First-principles data

Formula	Space group	Case	Method	IP [eV]
MgAu2O4(010)	#15	-	DFT-r2SCAN	7.34
GaSnSbO6	P42nm	(110) surface	DFT-r2SCAN	7.63
Cs6CdIn6Sn6(11-20)	#148	-	DFT-r2SCAN	2.06
CsVN2(010)	#64	-	DFT-r2SCAN	2.60
Ge3P4	I-42m	(001) surface	DFT-r2SCAN	5.33
ZnSn(BO3)2	R-3	(0001) surface	DFT-r2SCAN	6.46
HgGaAlGeAs4(102)	#113	-	DFT-r2SCAN	5.25
LiMoOCl2F3	C2/m	(001) surface	r2SCAN+rVV10	8.09